DFT results

Within r2SCAN meta-GGA, tetragonal Pd3Mo (No. 139) is found to have a volume per atom of 14.8 Å³/atom.
tetragonal PtRu2Nb (No. 123) was studied in TM, where its near-Fermi-level density of states (DOS, window half-width ≈ 0.2 eV) equals 0.760 states/eV per atom and its mean Fermi speed equals 4.614 10⁵ m/s.